| Compound | Space group | Functional | E_f [eV atom⁻¹] | measured |
|---|---|---|---|---|
| Sc2CoCuSn2 | #156 | r²SCAN | -0.5 | - |
| Ba2Pb3O8 | #12 | r²SCAN | -1.7 | - |
| Bi3AsTe3S3 | P1 | rev-vdW-DF2 | -0.2 | - |
| alpha-GaPO4 | - | r2SCAN+rVV10 | -2.3 | formation enthalpy -1413 kJ/mol (trigonal) |
| Y4TeS5 | #12 | r²SCAN | -2.2 | - |
| P | #194 | r2SCAN+D4 | 0.1 | P (red, triclinic): formation enthalpy -17.6 kJ/mol (298 K) |
| ScAu4In | #12 | r²SCAN | -0.5 | - |
| Ca3CdS4 | #215 | r²SCAN | -1.8 | - |
| SmScSi | I4/mmm | r²SCAN | -0.7 | - |
| Th2CN | R-3m | r²SCAN | -1.1 | - |
| CuAg | #123 | r²SCAN | 0.1 | - |
| Na2Ni3O5 | #2 | HSE06 | -1.3 | - |